Calculated properties

HISS+SOC predicts that C₁₆H₁₂N₂O₈PtS₄ in P1̄, #2 (P = 6 GPa) has a calculated min. direct gap of 2.305 eV.